DFT results

crystal; symmetry; case; functional; remark; expansion normal to the fault plane [Å]
titanium aluminide (TiAl); P4/mmm, tetragonal; (111) CTB, 2% in-plane biaxial tension (strain); r2SCAN; rough; -0.02